At the GGA-PBE level, LaGdV2O6 (space group P4/mmm) (at 4 GPa) (remark: not the ground state) shows an a of 3.836 Å, a c-axis lattice parameter of 7.669 Å, a mass density of 7.269 g/cm³, an average nearest-neighbor distance ⟨dNN⟩ of 2.070 Å, a shortest O–neighbor distance in the first coordination shell of 1.892 Å and a largest O–ligand distance in the first coordination shell of 1.943 Å.
According to GGA-PBEsol, ordered Ge0.6Si0.4 (space group R-3m) (+2.4% biaxial strain in the (0001) plane) has an a of 4.031 Å, a c-axis lattice parameter of 47.77 Å, a mass density of 4.061 g/cm³, an average nearest-neighbor distance ⟨dNN⟩ of 2.415 Å, a shortest Si–neighbor distance in the first coordination shell of 2.399 Å and a largest Si–ligand distance in the first coordination shell of 2.448 Å.